Computed values

Formula	Symmetry	System	Theory	Maximum first-shell bond length around oxygen [Å]	Lattice strain perpendicular to the (001) planes [%]
orthorhombic O₃SrZr	Pnma	-1% (001) biaxial strain	r²SCAN	2.098	0.795